* Nb₂CGa MAX phase: r2SCAN meta-GGA density of states within about 0.2 eV of the Fermi energy 0.417 states/eV per atom
* cristobalite-type BAsO₄, (110) biaxial strain, ε = +0.75%: DFT (PBEsol) static dielectric constant 6